Calculated properties

S_Ta defect 4.6 Å below the Ta(110) surface
functional: r2SCAN+rVV10 on rescaled rev-vdW-DF2 geometries
remark: the same calculation in rev-vdW-DF2 missed its lab check on pure metals
E$_{sub}$ (S from H$_{2}$S(g) − H$_{2}$(g), Ta to Ta(s)): 0.18 eV